First-principles data

Q: What does r²SCAN give for vanadium on the Ga site in zincblende GaSb (F-43m) (site fraction 1/16)?
A: The theoretical widest gap near the Fermi level is 0.532 eV and the theoretical gap between filled and empty levels is 0.532 eV.
Experimentally, undoped GaSb (zincblende, F-43m) has a band gap of 0.73 eV (300 K).

Task: estimate the HSE result for H_i (q = 0) in NaCl-type YbP (P-rich environment, 32 atoms per supercell) (remark: doubtful: it includes the strain energy of another functional's geometry).
Answer: formation energy -0.46 eV

Task: estimate the GGA-PBEsol result for Ti substituting for Zn (site 2 of 2) in Zn3V2O8 (Cmce) (1 in 6).
Answer: net spin moment of the cell 2 μB and largest spin moment on one atom 0.468 μB

Q: What does PBE0 give for Hf_Lu in Lu2Ti2O7 (C2/m) (site fraction 1/6)?
A: The theoretical widest gap near the Fermi level is 4.111 eV, the theoretical gap between filled and empty levels is 1.637 eV, the net spin moment of the cell is 1 μB and the largest spin moment on one atom is 0.329 μB.

Q: What does r²SCAN give for KHS (Pmc2_1)?
A: The onset of strong absorption (10 per μm) is 5.427 eV, the reflectance at 589 nm is 5.300 %, the refractive index at 589 nm is 1.598, the extinction coefficient at 589 nm is 0.000, the refractive index at 193 nm is 1.989 and the extinction coefficient at 193 nm is 0.420.

Q: What does r2SCAN+rVV10 give for Li substituting for Ni in Ni2GeO4 (Fd-3m) (1 in 8) (remark: doubtful: it includes the strain energy of another functional's geometry)?
A: The substitution energy is -1.08 eV.

Task: estimate the r²SCAN result for O_i (q = 0) in Cs2ZrSe3 (Cmcm) (relative to the pure elements, supercell of 24 atoms).
Answer: formation energy -1.22 eV

Q: What does HISS give for Mg2In3 (R-3m)?
A: The theoretical band gap is 0.00 eV.